At the r2SCAN + T-matrix and Boltzmann transport level, an As-on-In substitution (As_In) in zinc blende indium(III) phosphide (F-43m, No. 216) (defect charge +1, spin moment 1 μ_B, 1×10²⁰ defects per cm³, 300 K, BTE-RTA, phonon-electron scattering not included) (remark: this method missed its lab check on dopants that give free carriers; the defect's scattering is probably a little low; leaves out scattering by the defect's spin or reorientation) shows a cut-off frequency below which phonon modes account for 50% of the lattice heat conduction of 0.97 THz and a Λ_ph at 50% cumulative κ_ph of 280 nm.
According to rev-vdW-DF2, the reaction Rh(CH2CHCHCH2)(Cp)* → Rh(cyclo[CCHCHCHCH])(CH2CHCHCH2)* + H* on Rh(111) precovered with 10.2 O per nm² (simulation cell of 1.57 nm² in the surface plane) (remark: this method missed its lab check on clean surfaces' barriers; an adsorbate's ring lies on the surface, and has nearly left its metal; only an estimate, as no saddle converged) has an intrinsic activation energy of the surface step, from the adsorbed reactant of 0.76 eV.
According to HSE06 ΔSCF on r2SCAN+rVV10 geometries, a Cl atom (bonded to Ti, and to Al of the surface; one of 2 alike) of intact adsorbed TiCl4 on Al2O3 (amorphous, bare surface) (coverage = 0.90/nm2) (remark: its lab check passed, but had no case like this; one small patch, and a learned potential made the glass; at best metastable, as a reacted form is lower) has a Cl 2p3/2 binding energy (referenced to the vacuum level of the adsorbate-free surface, calibrated to one measured line) of 205.38 eV.
At the harmonic transition-state theory on RPBE//rev-vdW-DF2 level, the reaction MoBr* + H* → Mo* + HBr* on Mo/Si-terminated tetragonal MoSi2(110) (remark: a lower path, on which other bonds change too, may exist) shows a base-10 logarithm of the per-site forward rate constant in s⁻¹ at 200 °C and unit coverages of -10.8, a base-10 logarithm of the per-site forward rate constant in s⁻¹ at 300 °C and unit coverages of -6.7, a base-10 logarithm of the per-site forward rate constant in s⁻¹ at 400 °C and unit coverages of -3.8 and a log10(k_rev/s⁻¹) at 300 °C, per site at unit coverages of 11.0.
According to r2SCAN+rVV10//rev-vdW-DF2, the reaction Ir(C2H4)2(acac)(g) → Ir(s) + 2 CH2CO(g) + 2 C2H4(g) + 1/2 C2H2(g) + H2(g) (acac: acetylacetonate) (remark: this method missed its lab check, putting depositions too far uphill) has a reaction energy (electronic) of 4.64 eV, a ΔG at 200 °C with each gas at 1 bar of 0.67 eV, a ΔG at 300 °C with each gas at 1 bar of -0.04 eV and a ΔG at 400 °C with each gas at 1 bar of -0.74 eV.
According to CCSD(T) with measured sublimation enthalpies and rev-vdW-DF2's formation energy of the solid, the reaction Cu(hfac)(vtms)(g) + 3 Al(CH3)3(g) → CuAl2(s) + Al(hfac)(CH3)2(g) + vtms(g) + 7/3 CH3CCH(g) + 35/6 H2(g) (hfac: hexafluoroacetylacetonate, vtms: vinyltrimethylsilane, SiC5H12) has a reaction enthalpy at 298 K of 3.76 eV.
At the RPBE//r2SCAN+rVV10 level, the reaction 1/2 S2(g) → S(surface) on initially clean Ge(100)-p(2×2) with buckled dimers after adsorption of 3.1 S atoms per nm² (lateral cell area of 1.28 nm²) (remark: r2SCAN+rVV10 missed its lab check on metals; a rebuilt layer, which a real surface needn't reach) shows a mean reaction energy between zero coverage and this coverage of -1.32 eV and an interval-averaged reaction energy (coverage from 1.6/nm² to the current coverage) of -1.18 eV.
According to r2SCAN molecular dynamics, the recoil ejection of HfF from the surface of fluorinated m-HfO2(001) with 7.6 bridging F nm⁻², plus 0.9 nm⁻² O → 2 F replacements (outward-normal kick to the whole HfF group incl. shared ligands, 5 Hf-O, 1 Hf-F and 1 F-Hf bonds to the surface, Hf 2.23 Å below the highest atom, 1.06 nm² cell, 0 K, one trajectory, 27.05 eV recoil) has a potential energy change ΔV at 10.11 fs along the trajectory of 2.25 eV, a potential energy change ΔV at 21.42 fs along the trajectory of 4.66 eV, a potential energy change ΔV at 33.62 fs along the trajectory of 6.39 eV, a potential energy change ΔV at 45.36 fs along the trajectory of 7.88 eV, a potential energy change ΔV at 58.73 fs along the trajectory of 8.99 eV and a potential energy change ΔV at 72.89 fs along the trajectory of 9.93 eV.
At the r2SCAN+rVV10 level, isolated Ca atom on substrate-free 1T-HfS2 single layer with a cross-layer S vacancy pair on nearest-neighbour top and bottom sites (transition state for permeation through the layer) (remark: the spin state depends on the k-mesh) shows a Hirshfeld magnetic moment of Ca of 0.02 Bohr magnetons and a total spin magnetic moment of 2 Bohr magnetons.
At the r2SCAN-D4//ωB97X-D3(BJ) level, the gas-phase protolysis Sn(CH3)3Cl + HCl → Sn(CH3)2Cl2 + CH4 shows a ΔH_rxn at 298 K of -118.8 kJ/mol.
According to HSE06 ΔSCF on r2SCAN+rVV10 geometries, an F atom (bonded to Mo, and to La of the surface) of intact adsorbed MoF6 on clean hexagonal La2O3(0001) (coverage = 0.83/nm2) (remark: not checked against measurements; partly dissociated, with a bond stretched by over 18%; at best metastable, as a reacted form is lower; a bond of the surface opens; a little less sure, as it converged slowly) has a ΔBE(F 1s) vs. F bonded to Mo in MoF6(g) of -3.93 eV.
According to DD-r2SCAN, the S–H complex (S_O–H_i) in beta-gallia (C2/m, No. 12) (at the O site with 3 Ga neighbors (average distance 1.91 Å), spin moment 1 μB in the +2 charge state and 0 μB in the +1 charge state) (remark: one charge is never the lowest (negative U); the pair isn't bound at some charges; the host also self-traps holes; such values missed their lab check) has a vertical luminescence energy for valence-band hole capture, initial defect charge +1 of 0.41 eV and a vertical photoionization energy for hole emission from charge state +2 of 2.55 eV.
According to PBEsol on HSE06 geometries, the Si–H complex (Si_B–H_i) in c-boron nitride (charge +1, spin 1/2, about C3v symmetry, nucleus: N with 4 B at 1.53 to 1.57 Å, 3.13 Å from the atom with the most spin, mean of 3 alike) (remark: this charge is never the stable one) has a ¹⁴N isotropic hyperfine coupling constant of 6.76 MHz, an axial part b of the ¹⁴N hyperfine interaction (A∥ = a_iso + 2b) of 0.57 MHz, a ¹⁴N nuclear quadrupole coupling constant of -0.16 MHz and a net unpaired spin inside the atomic Voronoi polyhedron of 0.009 electrons.
At the harmonic transition-state theory on r2SCAN+rVV10//rev-vdW-DF2 level, the surface reaction SiI2CH2CHCH2(a) → CH2CHCH2(a) + SiI2(a) on NiSi(010) terminated by both Ni and Si atoms (cell with b < a < c) (remark: the same calculation in rev-vdW-DF2 missed its lab check on barriers; further bonds break past the saddle) shows a log10 of the forward rate constant in s⁻¹ at 200 °C of -3.8, a log10 of the forward rate constant in s⁻¹ at 300 °C of -0.7, a log10 of the forward rate constant in s⁻¹ at 400 °C of 1.5 and a log10(k_rev/s⁻¹) at 300 °C, per site at unit coverages of -1.8.
At the r2SCAN + harmonic transition-state theory level, a regular O atom near the interface of amorphous SiO2 on rutile SnO2(101) (0.3 Å into the rutile SnO2 from interface 1, total charge +1, reaction: O-H → H on another O, sought towards the channel's middle) (remark: one path at one site in one model; only H's modes are counted; no tunnelling; not checked against measurements) shows a hydrogen-to-deuterium isotope effect on the backward reaction rate at 125 °C of 3.6 and a hydrogen-to-deuterium isotope effect on the backward reaction rate at 400 °C of 2.3.
According to r2SCAN on HSE06 geometries, the Si–vacancy complex (Si_Ge–V_Ge) in argutite (germanium oxide) (charge -3, spin 1/2, about C1 symmetry, nucleus: O with 1 Si at 1.80 Å and 1 Ge at 1.93 Å, with the most spin) has a net unpaired spin inside the atomic Voronoi polyhedron of 0.777 electrons.